DFT results

Crystal; Space group; Method; Surface energy [J/m2]
Mg₃Ni₈U (011̄2); No. 160; DFT (r2SCAN); 1.83